Computed values

Formula & Space group & Method & Result \\
\hline
AcMg$_3$Sb$_3$ & No. 148 & r2SCAN+rVV10 & nearest neighbours (Mg–Sb) 2.85 Å; nearest neighbours (Ac–Sb) 3.36 Å \\
Tl$_2$AgCeCl$_6$ & No. 14 & r2SCAN+U & nearest neighbours (Ag–Cl) 2.72 Å; nearest neighbours (Ce–Cl) 2.76 Å; nearest neighbours (Tl–Cl) 3.19 Å \\
CaYPuO$_6$ & No. 163 & r2SCAN & nearest neighbours (Pu–O) 2.00 Å; nearest neighbours (Y–O) 2.26 Å; nearest neighbours (Ca–O) 2.42 Å \\
Mo$_2$CoRh$_5$ & No. 38 & r2SCAN & nearest neighbours (Mo–Rh) 2.63 Å; nearest neighbours (Co–Rh) 2.65 Å; nearest neighbours (Rh–Rh) 2.66 Å \\
CsTlCu2Se2 & Cmcm & r2SCAN+rVV10 & nearest neighbours (Cu–Se) 2.26 Å; nearest neighbours (Tl–Cu) 3.07 Å; nearest neighbours (Cs–Se) 3.66 Å \\
Cu$_5$S$_4$ & No. 121 & r2SCAN & nearest neighbours (Cu–S) 2.26 Å \\
RbHgSbSe$_3$ & No. 14 & r2SCAN+rVV10 & nearest neighbours (Sb–Se) 2.60 Å; nearest neighbours (Hg–Se) 2.64 Å; nearest neighbours (Rb–Se) 3.45 Å \\
MgPdZn$_{11}$ & No. 12 & r2SCAN & nearest neighbours (Zn–Zn) 2.53 Å; nearest neighbours (Pd–Zn) 2.57 Å; nearest neighbours (Mg–Zn) 3.06 Å \\